Computed values

PET-OMAD-S (machine-learned potential) predicts that BaCaWO3F4 in Cc (remark: doubtful: the cell and its end members may not have kept one structure) has a Ba2WO3F4–Ca2WO3F4 mixing energy (Cc endmembers as reference) of -15.12 meV/atom.